Computed values

Crystal  Symmetry  System  Method  Theoretical bandgap [eV]
ScAg3As2O8  C2/m, monoclinic  (100) biaxial strain, ε = +2.4%  HSE06  2.7